At the PBEsol on HSE06 geometries level, substitutional N on the O site adjacent to substitutional N on the O site in indium gallium zinc oxide (space group P2/m) (Ga and Zn ordered in rows, charge +1, spin 1/2, on the O site with 2 Ga and 2 Zn at a mean 1.99 Å and the O site with 2 Ga and 2 Zn at a mean 1.99 Å, about C2h symmetry, nucleus: In with 6 O at 2.17 to 2.22 Å, 5.34 Å from the atom with the most spin, mean of 4 alike) shows a NQCC of ¹¹⁵In of 131 MHz and a site spin magnetisation (Voronoi-cell integration) of 0.000 electrons.
According to DD-PBE0 on HSE06 geometries, substitutional Ga on the In site adjacent to substitutional Zn on the In site in bixbyite indium sesquioxide (charge 0, spin 1/2, on the In site with 6 O at a mean 2.18 Å and the In site with 6 O at a mean 2.19 Å, about C1 symmetry, nucleus: In with 6 O at 2.13 to 2.31 Å, 2.31 Å from the atom with the most spin) (remark: a lower, rearranged state exists) has a NQCC of ¹¹⁵In of 179 MHz and a site spin magnetisation (Voronoi-cell integration) of -0.005 electrons.
At the r²SCAN on HSE06 geometries level, substitutional In on the Sn site adjacent to substitutional In on the Sn site in rutile stannic oxide (space group P42/mnm) (charge -1, spin 1/2, about Cs symmetry, nucleus: In with 6 O at 2.06 to 2.21 Å, part of the defect, 2.21 Å from the atom with the most spin) shows a NQCC of ¹¹⁵In of -93.2 MHz and a site spin magnetisation (Voronoi-cell integration) of -0.006 electrons.